Computed values

| Compound | Symmetry | System | Functional | Result |
|---|---|---|---|---|
| ZrS3 | P21/m, monoclinic | +1% biaxial strain in the (001) plane | MACE-MPA-0+D3(BJ) (machine-learned potential) | lowest optical phonon at the zone centre (negative if imaginary) 60.94 cm⁻¹ |
| Mg4SnSiO8 | P3m1 | +1.5% uniaxial strain along [0001] | PBEsol | lowest optical phonon at the zone centre (negative if imaginary) 90.80 cm⁻¹; mean electronic relative permittivity 3.260; long-wavelength refractive index (mean over directions) 1.806; birefringence (extraordinary less ordinary index) 0.071 |
| AlGaLu2O6 | C2/m, monoclinic | - | MACE-MPA-0 (machine-learned potential) | lowest optical phonon at the zone centre (negative if imaginary) -137.7 cm⁻¹ |
| ZnHgCdSe3 | Imm2, orthorhombic | - | SevenNet-l3i5 (machine-learned potential) | lowest optical phonon at the zone centre (negative if imaginary) 29.36 cm⁻¹ |
| SnTi2PbSe6 | P4/mmm, tetragonal | - | MACE-MPA-0 (machine-learned potential) | lowest optical phonon at the zone centre (negative if imaginary) -114.3 cm⁻¹ |
| HfSSe | C2/m, monoclinic | +1.5% shear strain between [010] and [001] | PBE+D3(BJ) | lowest optical phonon at the zone centre (negative if imaginary) 54.97 cm⁻¹ |
| GeSi2 | P3m1, trigonal | -2.4% biaxial strain in the (11-20) plane | GFN1-xTB (tight binding) | lowest optical phonon at the zone centre (negative if imaginary) 58.54 cm⁻¹ |
| CdSnCs2Cl6 | P4/mmm, tetragonal | - | MACE-MPA-0 (machine-learned potential) | lowest optical phonon at the zone centre (negative if imaginary) 32.22 cm⁻¹ |
| Al2CoRu | Fm-3m, cubic | -0.8% uniaxial strain along [111] | PBE | lowest optical phonon at the zone centre (negative if imaginary) 213.7 cm⁻¹ |
| Au2I3 | R-3c, rhombohedral | - | PBE | lowest optical phonon at the zone centre (negative if imaginary) -32.55 cm⁻¹ |
| CSi2O6 | C222, orthorhombic | - | PBEsol | lowest optical phonon at the zone centre (negative if imaginary) -145.5 cm⁻¹; mean electronic relative permittivity 2.588 |
| Al5GaP3As3 | P3m1, trigonal | +1% biaxial strain in the (0001) plane | r2SCAN | lowest optical phonon at the zone centre (negative if imaginary) 52.47 cm⁻¹; mean electronic relative permittivity 8.206; long-wavelength refractive index (mean over directions) 2.865 |